First-principles data

DFT-r2SCAN predicts that a (0001)-oriented surface of W3ScN6 (P6_3/mcm) has a work function of 3.0 eV. r²SCAN+rVV10 predicts that a (112)-oriented surface of Zr2As (I4/mmm) has a work function of 3.8 eV. r²SCAN+rVV10 gives a (100)-oriented surface of PbTlPt (P4/nmm) a work function of 4.2 eV. r²SCAN+rVV10 gives the (001) surface of K2Pt3Ge4 (I4/mmm) a work function of 1.8 eV. DFT-r2SCAN gives a (111)-oriented surface of IrRu2W (P4/mmm) a work function of 5.0 eV. r²SCAN+rVV10 gives a (211)-oriented surface of Sn2Os8Nb3Sc3 (Pm-3m) a work function of 4.2 eV. DFT-r2SCAN predicts that a (110)-oriented surface of PdNiTa (P4/nmm) (spin-restricted) has a work function of 4.7 eV. DFT-r2SCAN gives a (11-1)-oriented surface of Bi4Pd3 (C2/m) a work function of 4.2 eV. DFT-r2SCAN predicts that a (001)-oriented surface of Au2Ta3Ti2 (I4/mmm) has a work function of 4.6 eV. DFT-r2SCAN gives a (001)-oriented surface of Ir2Sc6O (P2_1/c) a work function of 3.0 eV. DFT-r2SCAN gives a (001)-oriented surface of MoMnN2 (Pbcm) a work function of 3.7 eV. DFT-r2SCAN predicts that a (110)-oriented surface of ZnCa2LiN (P4/mmm) has a work function of 3.0 eV.